DFT results

Boltzmann equation in r²SCAN, with Be's mass set to 112 run on silver beryllium tin sulfide Ag2BeSnS4 (I-4), temperature: 300, grain: 20, mass of: Be, mass: 112.0 finished: share of the lattice thermal conductivity that is tunnelling between modes at 300 K by the Boltzmann equation in r2SCAN, with one element's mass changed = 9.20 %, share of the heat-carrying phonons' scattering that is by four-phonon collisions at 300 K by the Boltzmann equation in r2SCAN, with one element's mass changed = 29.2 %, free path beyond which half of the heat is carried at 300 K by the Boltzmann equation in r2SCAN, with one element's mass changed = 20.2 nm, lattice thermal conductivity along a at 300 K by the Boltzmann equation in r2SCAN, with one element's mass changed = 1.26 W/(m K), lattice thermal conductivity along b at 300 K by the Boltzmann equation in r2SCAN, with one element's mass changed = 1.26 W/(m K), lattice thermal conductivity along c at 300 K by the Boltzmann equation in r2SCAN, with one element's mass changed = 1.12 W/(m K)
r²SCAN+U run on bismuth cadmium manganese oxide Bi2CdMnO6 (C2/c) finished: bulk modulus = 112 GPa
AMSET without the carriers' screening of phonons (r²SCAN's bands fitted to HSE06's, with spin-orbit coupling) run on Ag2Ga2Se3S (C2) finished: mobility of holes at 600 K by AMSET = 11 cm²/(V s), peak power factor with holes at 600 K by AMSET = 7.2 μW/(cm K²), Seebeck coefficient with 10¹⁹ holes per cm³ at 600 K by AMSET = 399 μV/K, peak figure of merit with holes at 600 K for an assumed lattice = 0.32, mobility of holes at 600 K by AMSET along the second-best axis = 10 cm²/(V s), rate at which polar phonons scatter holes in the pure crystal at 600 K = 163.6 per ps
r²SCAN+rVV10 run on barium platinum antimonide BaPt2Sb2 (C2/m) finished: net moment = 0.0 μB per atom
r²SCAN+rVV10 run on Ca2TeCl2 (0001) (R-3m) finished: surface energy = 0.1 J/m²
r2SCAN run on copper magnesium aluminum selenide CuMg2AlSe4 (I-42m) finished: lattice thermal conductivity in its best direction at 300 K by the Boltzmann equation in r2SCAN = 5.65 W/(m K)
r2SCAN run on orthorhombic CaGe2O5 finished: energy of formation = -2.3 eV per atom
r²SCAN+rVV10 run on silver telluride Ag5Te3 (I4/mcm) finished: volume = 24 Å³ per atom
r2SCAN run on V6O13 (hexavanadium tridecaoxide) (Fmmm) finished: density = 3.97 g/cm³, energy above competing phases = 11 meV/atom, cohesive energy = 6.00 eV/atom, states at Fermi level = 0.28 per eV per atom [lab value: V6O13 (C2/m): density = 3.91 g/cm³]
r²SCAN+rVV10 run on VSbO5 (C2/c) finished: density = 4.25 g/cm³, energy above competing phases = -12 meV/atom, cohesive energy = 5.15 eV/atom
rev-vdW-DF2 run on FeSbTe (P2_1/c) finished: net moment = 0.0 μB per atom
r2SCAN run on Mn-Co-Ga compound Mn3Co4Ga (I4/mmm) finished: shear modulus = 116 GPa, Young's modulus = 290 GPa
r2SCAN run on α-pentatantalum trisilicide finished: energy of formation = -0.6 eV per atom [lab value: formation enthalpy = -334.7 kJ/mol (tetragonal, 298 K)]
r2SCAN run on ZnBe3Se4 (P-43m) finished: volume = 19 Å³ per atom
r²SCAN+rVV10 run on Pd6SnBi2 (I4mm) finished: bulk modulus = 110 GPa
HSE06 run on Zn3TeS2 (Fdd2) finished: calculated least direct gap = 2.59 eV